ReVMo<sub>2</sub>S<sub>8</sub> (Imm2) by HSE06+D3(BJ) -> volume 16 Å³/atom
Nb<sub>2</sub>Ta<sub>2</sub>Ti<sub>2</sub>C<sub>3</sub> (C2/m), [100] axis strained uniaxially by +1.5% by optB88-vdW -> density of states within about 0.2 eV of the Fermi level 0.662 states/eV per atom
Ca2Al2O5 (Ima2), at 8 GPa by r2SCAN meta-GGA (remark: doubtful) -> hole mass (harmonic mean over directions) 1.284 m_e
SiC (P3m1), [11-20], [0001] shear strain component = +0.75% by Tersoff (force field) -> energy relative to the unstrained cell 0.290 meV/atom, shear stress 1.198 GPa
MnPb<sub>4</sub>Se<sub>2</sub>Te<sub>3</sub> (I4mm), (001) in-plane biaxial strain of -2.4% by DFT (PBEsol) (remark: not the ground state) -> largest spin moment on one atom 4.345 μB, energy relative to the unstrained cell 13.83 meV/atom, mean in-plane stress, positive in tension -3.203 GPa
Pd<sub>3</sub>V (P6<sub>3</sub>/mmc), (0001) in-plane biaxial strain of +0.75% by MEAM (force field) -> energy relative to the unstrained cell 1.752 meV/atom, mean in-plane stress, positive in tension 2.528 GPa
CdMgSeTe (R3m), (10-10) in-plane biaxial strain of -1% by evGW0@PBEsol -> calculated band gap 1.9 eV
Ni<sub>2</sub>SrP<sub>2</sub> (I4/mmm), (110) in-plane biaxial strain of +2.4% by WC -> density of states within about 0.2 eV of the Fermi level 0.651 states/eV per atom